compound, system, theory, remark, result
"amorphous SiO2 with 4.1 OH per nm², carrying the product of O-H* + Mo(cht)(CO)3 → O-Mo(CO)3(cht·H)*", "H2 adsorbed, 1.45 nm² surface unit cell", transition-state theory on ωB97M-V//r2SCAN+rVV10, not checked against measurements; one patch of a glass that a learned potential made; the slab has a lower form, "Arrhenius Ea for molecular desorption at 250 °C 0.09 eV; log10[k_des,mol (s⁻¹)] at 150 °C 12.3; log10[k_des,mol (s⁻¹)] at 250 °C 12.5; log10[k_des,mol (s⁻¹)] at 350 °C 12.6; log10[k_des,mol (s⁻¹)] at 450 °C 12.7"
bare copper(111), "bis(cyclopentadienyl)cobalt adsorbed on a full inhibitor layer of aniline (bound by aniline → C6H6N* + ½ H2; 5.4 per nm²), less one molecule per cell,, 1.48 nm² surface unit cell", transition-state theory on rev-vdW-DF2//r2SCAN+rVV10, not checked against measurements; with estimated vibrations, "Arrhenius Ea for molecular desorption at 250 °C 0.65 eV; log10[k_des,mol (s⁻¹)] at 150 °C 8.6; log10[k_des,mol (s⁻¹)] at 250 °C 10.2; log10[k_des,mol (s⁻¹)] at 350 °C 11.2"